DFT results

m-HfO₂(1̄11) fluorinated to 18.3 F atoms/nm², one impact of a neutral 50 eV Ne atom, normal incidence at 0 K, aimed 0.1 Å off the highest Hf, the path missing an F 1.8 Å above the top by 0.54 Å and a top-level Hf by 0.10 Å, when the force on the projectile is largest by HSE06 on r2SCAN geometries (remark: not checked against measurements; one trajectory, not a mean) => PE vs. resting slab + distant projectile 19.74 eV
Si(100)-(2×1) surface with all dimers doubly occupied by H (one per dimer atom), one impact of a neutral 25 eV Kr atom, θi = 0°, b = 1.92 Å from Si at −1.2 Å and 0.14 Å from Si at −2.5 Å relative to the top, T_slab = 0 K, at max force on the projectile by RPBE on r2SCAN geometries (remark: not checked against measurements; one trajectory, not a mean) => PE vs. resting slab + distant projectile 11.66 eV
SiO₂ (α-cristobalite) (101) with 4.9 surface Si–H per nm², one impact of a neutral 25 eV Ar atom, normal incidence at 0 K, aimed 0.1 Å off the highest Si, the path missing an H 1.3 Å above the top by 0.68 Å and a top-level Si by 0.10 Å, when the force on the projectile is largest by PBEsol on r2SCAN geometries (remark: not checked against measurements; one trajectory, not a mean) => PE vs. resting slab + distant projectile 12.97 eV
self-supported h-BN sheet one atomic layer thick, one impact of a neutral 25 eV Kr atom, incident along the normal, aimed at a point 0.1 Å from the highest B atom, on a line that passes 0.10 Å from B at the top and 1.38 Å from N at the top, slab at 0 K, at the moment of the greatest force on the projectile by r2SCAN+rVV10 on r2SCAN geometries (remark: not checked against measurements; one trajectory, not a mean) => PE vs. resting slab + distant projectile 9.74 eV
monolayer of WSe2, one impact of a neutral 25 eV Xe atom, incident along the normal, aimed at a point 0.1 Å from the highest W atom, on a line that passes 1.84 Å from Se at the top and 1.87 Å from Se at the top, slab at 0 K, at the moment of the greatest force on the projectile by RPBE on r2SCAN geometries (remark: not checked against measurements; one trajectory, not a mean) => PE vs. resting slab + distant projectile 15.06 eV
Cl-covered Cu(111) (9.1 Cl nm⁻², added to the bare surface), one impact of a neutral 25 eV Ar atom, normal incidence, aimed 0.1 Å from the highest Cu atom, on a line passing 1.83 Å from Cl 1.6 Å above the top and 1.97 Å from Cl 1.6 Å above the top, slab at 0 K, at the moment of greatest force on the projectile by r²SCAN (remark: not checked against measurements; one trajectory, not a mean) => PE vs. resting slab + distant projectile 11.89 eV
rearranged amorphous Al₂O₃ with F, one impact of a neutral 25 eV Ar atom, θ = 0°, impact point 0.1 Å from the topmost atom, F, trajectory 0.07 Å from F sitting 1.3 Å above the top and 0.98 Å from top-level Al, T = 0 K, at the instant of maximum force on the projectile by PBEsol on r2SCAN geometries (remark: not checked against measurements; one trajectory, not a mean; a learned potential made the glass) => PE vs. resting slab + distant projectile 9.56 eV
freestanding graphene, one impact of a neutral 25 eV F atom, incident along the normal, aimed at a point 0.1 Å from the highest C atom, on a line that passes 0.10 Å from C at the top and 1.36 Å from C at the top, slab at 0 K, at the moment of the greatest force on the projectile by r2SCAN+rVV10 on r2SCAN geometries (remark: not checked against measurements; one trajectory, not a mean) => PE vs. resting slab + distant projectile 14.11 eV
bare amorphous InGaZnO4, one impact of a neutral 5 eV H atom, incident along the normal, on a line that passes 0.86 Å from O 2.0 Å below the top and 1.02 Å from Zn 2.0 Å below the top, slab at 0 K, at the moment of the greatest force on the projectile by RPBE on r2SCAN geometries (remark: not checked against measurements; one trajectory, not a mean; a learned potential made the glass) => PE vs. resting slab + distant projectile 4.62 eV